We ran r2SCAN on Ag1 Ga2 [I4/mcm] and found that its nearest-neighbour Ga–Ga distance is 2.58 Å and its nearest-neighbour Ag–Ag distance is 2.70 Å.